{"compound": "interstitial C atom close to the interface between SiO2 and 4H-SiC(1-100)", "system": "on the amorphous SiO2 side of interface 1 at 1.1 Å, 1 C + 1 O neighbours in the +2 state and 1 O in the -2 state", "method": "HSE", "remark": "one site in one model; one charge is only metastable; includes a wider rearrangement of the stack; its rebonding leaves an atom further out short of a bond; this method missed its lab check; includes rebonding", "vertical -2-to--1 level measured from the valence band maximum of 4H-SiC [eV]": 1.61, "reorganisation energy released in charge state -1 after vertical charge transition from -2 [eV]": 1.86, "mass-weighted atomic displacement on charge capture or emission, ΔQ (-1/-2) [amu^½ Å]": 5.8}